Computed values

crystal	case	method	remark	result
OH-terminated amorphous HfO<sub>2</sub> (6.7 OH nm⁻²)	reaction Hf(NMe2)4 → HfC8H24N4(H)* (in which the surface's O-H bond parts, with what it took from the surface in brackets; Hf(NMe2)4 = tetrakis(dimethylamido)hafnium) at a full inhibitor layer of butanoic acid (bound by nPrCOOH + OH* → C4H7O2* + H2O; 5.0 per nm²), less one molecule per cell,, 1.19 nm² surface unit cell	r2SCAN+rVV10	one patch of a glass that a learned potential made	reacting N–H bond distance at the saddle point 1.21 Å; reacting O–H bond distance at the saddle point 1.33 Å
bare TiN(100) surface	reaction RuCpEt(CO)2 → Ru(C5H5)(CO)2* + Et* (RuCpEt(CO)2 = dicarbonyl(cyclopentadienyl)(ethyl)ruthenium) at a full inhibitor layer of aniline (bound by aniline → C6H6N* + ½ H2; 4.5 per nm²), 1.78 nm² surface unit cell	optB88-vdW//r2SCAN+rVV10	not checked against measurements; from a constrained structure, not a true saddle; the inhibitors move aside, over an unknown barrier	energy of the transition state with respect to the separated reactants 3.86 eV; surface reaction barrier starting from the adsorbed state 4.46 eV; increase in TS energy caused by the inhibitor, relative to the uninhibited surface, each at its best site 4.15 eV
pristine Ru(0001)	reaction Cu(dmap)2 → Cu(dmap)* + dmap* (Cu(dmap)2 = bis(1-dimethylamino-2-propoxo)copper), 1.57 nm² surface unit cell	rev-vdW-DF2//r2SCAN+rVV10	r2SCAN+rVV10 missed its lab check on barriers; a higher saddle may lie on the way	energy of the transition state with respect to the separated reactants -2.88 eV
OH-terminated amorphous SiO<sub>2</sub> (4.1 OH nm⁻²)	reaction Ru(tmm)(CO)3 → Ru(tmm)(CO)2* + CO (Ru(tmm)(CO)3 = tricarbonyl(trimethylenemethane)ruthenium) at a full inhibitor layer of phenylphosphonic acid (bound by PhPO3H2 + OH* → PC6H6O3* + H2O; 3.4 per nm²), less one molecule per cell,, 1.45 nm² surface unit cell, gas-phase pressure of 10 Pa	transition-state theory on r2SCAN+rVV10	not checked against measurements; a higher saddle may lie on the way; an upper limit; from a constrained structure, not a true saddle; one patch of a glass that a learned potential made; the constraint may raise the top; the slab has a lower form; with estimated vibrations	base-10 logarithm of the Arrhenius A factor for reaction from the adsorbed precursor state in s⁻¹ at 250 °C 11.9; log10 of the forward rate constant from the adsorbed state (s⁻¹) at 250 °C -18.8
bare W(110)	reaction HfCp(NMe2)3 → C11H22HfN3* + H* (by C-H scission; HfCp(NMe2)3 = (cyclopentadienyl)tris(dimethylamido)hafnium) at a full inhibitor layer of (dimethylamino)dimethyl(octyl)silane (bound by SiMe2(nOct)(NMe2) → SiC11H26N* + CH3*; 1.3 per nm²), less one molecule per cell,, 1.48 nm² cell, gas at 10 Pa	transition-state theory on rev-vdW-DF2//r2SCAN+rVV10	not checked against measurements; assumes that the H is carried off; the inhibitors move aside, over an unknown barrier; with estimated vibrations	log₁₀ of the net reaction rate per surface site (s⁻¹) at 150 °C, side reactions ignored 3.9; log₁₀ of the net reaction rate per surface site (s⁻¹) at 250 °C, side reactions ignored 3.8; log₁₀ of the net reaction rate per surface site (s⁻¹) at 350 °C, side reactions ignored 2.3
pristine Cu(111)	reaction [C2H2N3]* + Ru(EtCp)2 → EtCp* + [C2H2N3]Ru(EtCp)* (Ru(EtCp)2 = bis(ethylcyclopentadienyl)ruthenium) at a full inhibitor layer of 1,2,4-triazole (bound by triazole → C2H2N3* + ½ H2; 5.4 per nm²), 1.48 nm² surface unit cell, gas-phase pressure of 10 Pa	transition-state theory on optB88-vdW//r2SCAN+rVV10	not checked against measurements; from a constrained structure, not a true saddle; its electronic state is in doubt; with estimated vibrations	log10 of the forward rate constant from the adsorbed state (s⁻¹) at 250 °C -24.6
amorphous Si<sub>3</sub>N<sub>4</sub> film surface with NH<sub>2</sub> and NH site densities of 4.3 and 4.3 nm⁻², respectively	MoCl5 adsorbed on a full inhibitor layer of butyltrihydroxysilane (bound by Si(nBu)(OH)3 + NH2* → SiC4H11O3* + NH3; 3.4 per nm²), 1.16 nm² surface unit cell	optB88-vdW//r2SCAN+rVV10	not checked against measurements; its electronic state is in doubt; one patch of a glass that a learned potential made; the slab has a lower form	energy of molecular adsorption, with negative values meaning bound -0.82 eV